r²SCAN run on V₆CN₃ (#146) finished: ε2 at 0.5 eV excluding the intraband (Drude) term = 88, ε2 at 0.75 eV excluding the intraband (Drude) term = 73, ε2 at 1 eV excluding the intraband (Drude) term = 50, ε2 at 1.25 eV excluding the intraband (Drude) term = 36, ε2 at 1.5 eV excluding the intraband (Drude) term = 31, ε2 at 2 eV excluding the intraband (Drude) term = 24
HSE06 run on C₁₅H₁₅AsMoO₃Si (#2) finished: theoretical Eg = 2.74 eV
r2SCAN+rVV10 run on RbGePo₃ (#2) finished: E_f = -0.35 eV atom⁻¹
r²SCAN run on Ba₂AuGa₃Ge₄ (#115) finished: DOS at the Fermi level = 0.33 per eV per atom
r²SCAN run on GdCu₃(OH)₆Cl₃ (#164) finished: C11 = 124 GPa, C12 = 50.5 GPa, C13 = 32.6 GPa, C33 = 108 GPa, C44 = 17.5 GPa, C14 = 2.9 GPa
r²SCAN run on Lu₂O₃ (#167) finished: E(VB) − E(VB−1) = 0.00 eV
HSE06 run on SbO(PO4) (P212121) finished: theoretical Eg = 4.65 eV
r²SCAN run on Pt₆AlGe (#123) finished: E_f = -0.49 eV atom⁻¹